Calculated properties

crystal; system; method; remark; result
a-InGaO (In:Ga = 1:5); 12 In atoms, quenched sample no. 5, free of defects; LAK on r²SCAN geometries; "such values missed their lab check, which had only other elements; a learned potential made the glass"; "overall mean magnitude of the ¹¹⁵In NMR quadrupolar coupling C_Q 241 MHz; mean absolute value of C_Q (e²qQ/h) for ¹¹⁵In in the 5 InO5 polyhedra 221 MHz; mean absolute value of C_Q (e²qQ/h) for ¹¹⁵In in the 7 InO6 polyhedra 255 MHz"
amorphous indium gallium zinc oxide with an atomic ratio of In:Ga:Zn = 1:2:1; 18 In atoms, quenched sample no. 6, free of defects; r²SCAN with semicore states; "such values missed their lab check, which had only other elements; a learned potential made the glass"; "overall mean magnitude of the ¹¹⁵In NMR quadrupolar coupling C_Q 236 MHz; mean absolute value of C_Q (e²qQ/h) for ¹¹⁵In in the 8 InO5 polyhedra 238 MHz; mean absolute value of C_Q (e²qQ/h) for ¹¹⁵In in the 9 InO6 polyhedra 238 MHz"